HSE06-D3(BJ)//r2SCAN+rVV10 gives the vacancy left by removing a top Zn atom (originally bonded to 4 Cl) and 2 Cl on δ-ZnCl2(100) surface (lateral cell area of 1.82 nm²) (remark: not checked against measurements) a change in energy once the other metal atoms can change sites of -0.80 eV.
HSE06-D3(BJ)//r2SCAN+rVV10 gives the vacancy left by removing a top Al atom (originally bonded to 4 F and 2 O) and 3 F on AlOF in amorphous form (for a reconstructed variant of the surface, lateral cell area 1.39 nm²) (remark: not checked against measurements; one site of one small amorphous model) a change in energy once the other metal atoms can change sites of -0.62 eV.
r2SCAN+rVV10 gives the vacancy left by removing a top Pd atom (originally bonded to 4 Cl) and 2 Cl on α-PdCl2(110) slab (lateral cell area of 1.55 nm²) (remark: not checked against measurements) a change in energy once the other metal atoms can change sites of -1.26 eV.
rev-vdW-DF2//r2SCAN+rVV10 predicts that the vacancy left by removing a top Mg atom (originally bonded to 5 F) and 2 F on MgF2 (110) (lateral cell area of 1.58 nm²) (remark: not checked against measurements) has a change in energy once the other metal atoms can change sites of -1.00 eV.
rev-vdW-DF2//r2SCAN+rVV10 gives the vacancy left by removing a top Cu atom (originally bonded to 1 O) and putting 1 H in its place on Cu2O(111) at zero adsorbate coverage (lateral cell area of 1.24 nm²) (remark: not checked against measurements; its electronic state is in doubt) a change in energy once the other metal atoms can change sites of -0.35 eV.
HSE06-D3(BJ)//r2SCAN+rVV10 predicts that the vacancy left by removing a top Cu atom (originally bonded to 3 I) and 1 I on CuI (110) (lateral cell area of 1.52 nm²) (remark: not checked against measurements; includes a rearrangement of the surface; the vacancy's form may be peculiar to r2SCAN+rVV10) has a change in energy once the other metal atoms can change sites of -0.40 eV.
ωB97M-V//r2SCAN+rVV10 predicts that the vacancy left by removing a top Zn atom (originally bonded to 5 F) and 2 F on ZnF2 (110) (lateral cell area of 1.65 nm²) (remark: not checked against measurements) has a change in energy once the other metal atoms can change sites of -0.68 eV.
ωB97M-V//r2SCAN+rVV10 predicts that the vacancy left by removing a top Ga atom (originally bonded to 5 F) and 3 F on GaF3 in amorphous form (lateral cell area of 1.39 nm²) (remark: not checked against measurements; one site of one small amorphous model) has a change in energy once the other metal atoms can change sites of -0.14 eV.